Calculated properties

When gaseous AlMe2(OPh) (name: dimethyl(phenoxo)aluminium) is calculated with G0W0@ωB97X-D3(BJ)//ωB97X-D3(BJ) (remark: not checked against measurements), the binding energy of occupied level 14 (counted from the highest, with levels of like energy grouped) is 15.4 eV, the binding energy of occupied level 15 (counted from the highest, with levels of like energy grouped) is 16.3 eV, the binding energy of occupied level 16 (counted from the highest, with levels of like energy grouped) is 17.4 eV, the binding energy of occupied level 17 (counted from the highest, with levels of like energy grouped) is 19.3 eV, the binding energy of occupied level 18 (counted from the highest, with levels of like energy grouped) is 19.7 eV and the binding energy of occupied level 19 (counted from the highest, with levels of like energy grouped) is 22.1 eV.
We ran G0W0@ωB97X-D3(BJ)//ωB97X-D3(BJ) on gaseous TeMe(OtBu) (name: (tert-butoxo)(methyl)tellurium) (remark: not checked against measurements) and found that its binding energy of occupied level 14 (counted from the highest, with levels of like energy grouped) is 22.4 eV, its binding energy of occupied level 15 (counted from the highest, with levels of like energy grouped) is 23.0 eV, its binding energy of occupied level 16 (counted from the highest, with levels of like energy grouped) is 24.9 eV and its binding energy of occupied level 17 (counted from the highest, with levels of like energy grouped) is 30.2 eV.